First-principles data

Compound	Symmetry	Case	Method	Remark	Result	experiment
cubic ordered LiHf$_{0.75}$Ti$_{0.25}$RhPb	P$\bar{4}$3m	-	LAK	-	onset of strong absorption (10 per μm) 1.585 eV; reflectance at 589 nm 53.88 %; refractive index at 589 nm 5.496; extinction coefficient at 589 nm 2.338; refractive index at 193 nm 1.051; extinction coefficient at 193 nm 2.367	-
monoclinic Al$_3$Ga$_4$AsSb$_6$	Cm	In$_{Ga}$ (site 3 of 4), 1 in 12	r²SCANh	-	calculated widest gap near the Fermi level 0.227 eV; calculated gap between filled and empty levels 0.227 eV	-
cubic GaAgFr$_2$F$_6$	Fm$\bar{3}$m	Ag$_{i}^{×}$, 30-atom cell	r2SCAN	-	largest shift of a host atom 0.507 Å	-
AuBa$_2$Sb	-	(110) film, about 12 Å thick (on the ordered crystal's own axes), with Bi for the outermost Sb	PBEsol+D3	-	calculated band gap 0.32 eV	-
Na2InGaSe4	I-4	-	r2SCAN	-	hole mass (harmonic mean over directions) 0.557 m_e	-
tetragonal Zn$_7$AgBa$_2$	P$\bar{4}$m2	Al$_{Zn}$ (site 3 of 5), 1 in 28	PBEsol	-	density of states within about 0.4 eV of the Fermi level 0.611 states/eV per atom	-
(100) tetragonal NiNb$_8$ surface	I4/mmm	19.1 Å film	HISS	-	density of states within about 0.2 eV of the Fermi level 0.732 states/eV per atom	-
(001) orthorhombic ZnO surface	Pnma	10.4 Å film	HSEsol	-	electron affinity 3.64 eV	ZnO (P63mc): electron affinity = 4.5 eV
triclinic CaAsSe$_3$	P1	Cl$_{Se}$ (site 4 of 6), 1 in 18	MS-PBEl	doubtful: it includes the strain energy of another functional's geometry	substitution energy -0.42 eV	-
tetragonal Ga$_5$IrU	P4/mmm	V$_{Ir}^{×}$, 28-atom cell	PBEsol	doubtful: the cells may be in different spin or electronic states, so their differences needn't come from the stated change	density of states within about 0.4 eV of the Fermi level 0.798 states/eV per atom; net spin moment of the cell 0.253 μB	-
Sc3RhAu2	P4/mmm	-	PBEsol	-	density of states within about 0.4 eV of the Fermi level 0.722 states/eV per atom	-
trigonal MgSr$_2$S$_3$	P$\bar{3}$m1	-	r2SCAN	-	volume 24.0 Å³ per atom	-
(010) orthorhombic Al$_2$AuTi$_3$ surface	Cmmm	5.9 Å film	r²SCAN+SOC	-	surface energy 1.94 J/m²	-
(001) tetragonal Cu$_8$Co surface	I4/mmm	5.3 Å film	HSE12s	-	work function 4.38 eV	-
Fe5Co3PdNi	P4mm	-	HSE06	-	calculated band gap 0.00 eV	-
(11$\bar{2}$0) rhombohedral TlGdSe$_2$ surface	R$\bar{3}$m	6.2 Å film	PBEsol	-	surface energy 0.71 J/m²	-
tetragonal Rh$_2$IrTa$_3$	P4/mmm	-	PBEsol	-	elastic constant C33 461.0 GPa; elastic constant C44 128.2 GPa; Poisson's ratio (Hill average) 0.332; longitudinal speed of sound in a polycrystal 4.935 km/s; transverse speed of sound in a polycrystal 2.474 km/s; elastic Debye temperature 331.6 K	-
monoclinic Ta$_2$ZnO$_6$	C2	-	HSE06	-	calculated band gap 5.44 eV	Ta2ZnO6 (Pbcn): band gap = 4.36 eV
La5YAg4	P4/mmm	(101) surface, 11.0 Å film	PBEsol	-	density of states within about 0.2 eV of the Fermi level 1.333 states/eV per atom	-
Ge1 Mn2 Si1 Sr1	Cmcm	-	PBEsol+DMFT	-	largest lasting moment of a d shell in the paramagnet 3.365 μB; largest instantaneous moment of a d shell 3.547 μB	-
(010) orthorhombic Al$_4$CuPdCa$_2$ surface	Amm2	6.2 Å film	MACE-MPA-0 (machine-learned potential)	-	surface energy 1.05 J/m²	-
Pd6In2SnSb	Pmm2	-	PBEsol+DMFT	-	calculated band gap 0.00 eV	-
(001) monoclinic Ta$_2$Y$_2$C$_3$ surface	C2/m	5.4 Å film	r2SCAN	-	mean distance to the nearest neighbour 2.196 Å; distance between the film's outermost nuclei 3.426 Å; shortest distance between two atoms 2.041 Å	-
monoclinic InCuSTe	Cc	-	PET-MAD-S 1.6 (machine-learned potential)	-	lowest optical phonon at the zone centre (negative if imaginary) 60.70 cm⁻¹	-